Calculated properties

Task: estimate the r2SCAN result for Co4Be3B [P4/mmm].
Answer: hyperbolic bandwidth 0.00 eV, CIELAB chroma C*ab 2, lightness in CIE L*a*b* colour space 77.1, colour coordinate a* -1, CIE 1976 colour parameter b* 2 and plasma energy (minimum over polarisation directions) 3.93 eV

Task: estimate the r2SCAN result for Cd4ZnTe5 [R3m] (carriers: holes, per-atom: 0.1).
Answer: r2SCAN-calculated critical temperature for superconductivity at a hole doping level of 0.1 per atom 0.0 K, r2SCAN-based critical temperature for superconductivity in anisotropic theory under p-type doping of 0.1 holes per atom 0.0 K, λ (r2SCAN, 0.1 holes/atom) 0.25 and ω_log (r2SCAN, 0.1 holes/atom) 6.4 meV

Task: estimate the r2SCAN result for Cu5Zn2Ge [I4/mmm].
Answer: crystal density 8.72 g cm⁻³, energy relative to the most stable decomposition products 38 meV/atom, cohesive energy 3.32 eV per atom and Fermi-level density of states 0.24 per eV per atom

In the lab, MgCrO4 (phase not stated) shows a formation enthalpy of -318.3 kcal/mol.
Task: estimate the HSE06 result for MgCrO4 [C2/m].
Answer: enthalpy of formation -1.94 eV per atom